Simulation summary

- stannite Cu2CdGeSe4 (I-42m, No. 121): r2SCAN meta-GGA lattice constant a 5.777 Å, lattice constant c 11.08 Å, density 5.638 g/cm³, mean distance to the nearest neighbour 2.440 Å, mean distance from Se to its 4 nearest neighbours 2.474 Å [experiment: a = 5.747 Å (α, stannite type), density = 5.707 g/cm³ (stannite, 300 K, X-ray)]
- BaMgCuAs2 (I-4m2, No. 119), magnesium-site calcium (Ca_Mg), substituted fraction x = 1/5: r2SCAN meta-GGA lattice constant a 4.295 Å, lattice constant c 12.77 Å, mean distance from the doped site to its 4 nearest neighbours 2.746 Å, change in volume per atom 2.183 %
- Ga7P6As (R3m, No. 160): r2SCAN meta-GGA lattice constant a 3.876 Å, lattice constant c 66.46 Å
- Au5Ag4Zn4 (I4/m, No. 87): r2SCAN meta-GGA lattice constant a 10.12 Å, lattice constant c 4.156 Å, density 13.09 g/cm³, mean distance to the nearest neighbour 2.687 Å, shortest distance between two atoms 2.646 Å
- Sr4PbO5 (I4), Sn substituting for Pb, 1 in 4: r2SCAN meta-GGA lattice constant a 8.123 Å, lattice constant c 5.232 Å, mean distance from the doped site to its nearest neighbour 2.028 Å, change in volume per atom -0.390 %
- kesterite-type Cu2ZnSnSe4, tin-site manganese (Mn_Sn), substituted fraction x = 1/4: r2SCAN meta-GGA lattice constant a 5.680 Å, lattice constant c 11.29 Å, mean distance from the doped site to its 4 nearest neighbours 2.479 Å, change in volume per atom -1.450 %
- MoPt3Cu2 (P4/mmm, No. 123): r2SCAN meta-GGA lattice constant a 2.774 Å, lattice constant c 10.96 Å, density 15.92 g/cm³, mean distance to the nearest neighbour 2.660 Å, mean distance from Mo to its 12 nearest neighbours 2.751 Å
- Ba3Au2In7 (R-3m), Ga substituting for Au, 16.7% Ga: r2SCAN meta-GGA lattice constant a 6.379 Å, lattice constant c 29.06 Å, mean distance from the doped site to its 6 nearest neighbours 2.904 Å, change in volume per atom 0.347 %